Simulation summary

DD-RSH-CAM gives the gold interstitial (Auᵢ) in ferroelectric lithium tantalate (remark: a lower state may be missing; spin-orbit coupling matters here, and is left out; less sure for a partly filled d or f shell; an unsure finite-size correction; a charge may not be stable; the guest may have taken a host atom's site; this method missed its lab check) a transition level above valence band (+5/+4) of 2.33 eV and a transition level below conduction band (+5/+4) of 4.21 eV.